First-principles data

At the PBEsol+DMFT at 600 K with a fixed double counting, paramagnetic level, monoclinic Ni5 Sb2 in C2/m shows a DMFT-calculated electronic gap of the paramagnet of 0.0 eV, a mass renormalisation factor within DMFT of 1.45, a DMFT Sommerfeld coefficient per mole of formula units of 18.6 mJ/(mol K²), a largest equal-time local moment ⟨m_z²⟩^(1/2) from dynamical mean-field theory (DMFT) of 0.97 μ_B and a maximum persistent local moment μ_loc (one Cartesian component, paramagnetic DMFT) of 0.10 μ_B.